Computed values

With r²SCAN+rVV10, we obtain for SiH3 adsorbed on a bare TiN(100) slab (intact molecule, surface coverage 0.86 nm^-2) (remark: the program warned about an electronic state) a length of the shortest adsorbate-to-surface Si-Ti bond of 2.64 Å, a length of the shortest adsorbate-to-surface H-Ti bond of 2.06 Å and a largest Si-H bond length change upon adsorption of 0.084 Å.

With rev-vdW-DF2, we obtain for cyclo[CH(SiCl2)CHCHCHCH] adsorbed on Si-terminated C49-TiSi2(021) (axes a < c < b) a d(Si_ads–Ti_surf), shortest of 2.68 Å, a shortest silicon-silicon bond from adsorbate to surface of 2.74 Å, a d(C_ads–Si_surf), shortest of 2.01 Å, a d(Cl–Si) in the adsorbate of 2.12 Å, a d(Si–C) in the adsorbate of 1.92 Å and a largest C-C bond length inside the adsorbate of 1.54 Å.

Calculations on SiH4 adsorbed on Ti5Si3(0001) exposing both Si and Ti atoms with rev-vdW-DF2 (remark: the program warned about an electronic state) yield a d(Si_ads–Ti_surf), shortest of 2.59 Å, a d(H_ads–Ti_surf), shortest of 1.86 Å and a r_max(Si–H), adsorbate-internal bonds of 1.65 Å.